Computed values

SCAN predicts that AgAl3 (#123) has a density of states within about 0.2 eV of the Fermi energy of 0.306 states/eV per atom.

PBE gives PbSnSeTe (#160) a theoretical smallest direct gap of 0.245 eV.

PBE gives CoNi3B2 (#5) ((100) in-plane biaxial strain of -3.6%) a cell volume per atom of 8.5 Å^3/atom.

PBE+D3(BJ) predicts that AuBr (P42/ncm) has a lowest zone-center optical phonon frequency (negative if imaginary) of 21.17 cm-1.